## bare TiN(100) surface, reaction Ru(EtCp)2 → C14H17Ru* + H* (by C-H scission, on the surface's metal atoms; Ru(EtCp)2 = bis(ethylcyclopentadienyl)ruthenium) at a full inhibitor layer of benzaldehyde (bound by benzaldehyde → benzaldehyde*; 2.2 per nm²), 10 Pa gas pressure, 1.78 nm² cell
transition-state theory on r²SCAN+rVV10 results
remark: not checked against measurements; from a constrained structure, not a true saddle; other bonds change too; with estimated vibrations
log10 of the reverse rate constant in s⁻¹ (250 °C): 10.8